DFT results

Calculations on tetragonal GaAsO4 (gallium orthoarsenate) (space group I41md) with r²SCAN yield a density of 6.05 g/cm³, a decomposition energy (negative if stable) of 54 meV per atom and a cohesive energy Ec of 4.44 eV/atom. Experiment gives GaAsO4 (hexagonal, P3121) a density of 4.2 g/cm³ (calculated from X-ray cell).
Calculations on rhombohedral lithium calcium lanthanum telluride Li12Ca2La2Te3 (space group R-3m) with r2SCAN, for the best-conducting or the mean polarisation yield an energy of the first plasmon for the polarisation of highest conductivity or averaged over polarisations of 2.84 eV.